crystal & space group & theory & remark & energy of mixing from Pb2ZrTiO6 and Sn2ZrTiO6 in the I4mm structure [meV/atom] \\
\hline
TiZrPbSnO$_6$ & No. 44 & DFT-PBEsol & doubtful: the cell and its end members may not have kept one structure & -1.132 \\